Simulation summary

short-circuited MoN(0001)/Al<sub>0.86</sub>Sc<sub>0.14</sub>N(0001)/MoN(0001) capacitor with a wurtzite film and Mo-terminated electrodes, 8 cation planes thick, ordered alloy with zigzag chains of the rarer cation, NiAs-type MoN strained to fit the film, abrupt single-domain model, at the interface that the polarization points toward by r2SCAN+rVV10 (remark: not checked against measurements) → areal density of contacts from the film's Sc to the electrode's Mo 11.5 per nm², shortest length of contacts from the film's Sc to the electrode's Mo 2.75 Å, mean length of contacts from the film's Sc to the electrode's Mo 3.62 Å, areal density of contacts from the film's Al to the electrode's Mo 24.6 per nm², shortest length of contacts from the film's Al to the electrode's Mo 2.81 Å, mean length of contacts from the film's Al to the electrode's Mo 3.02 Å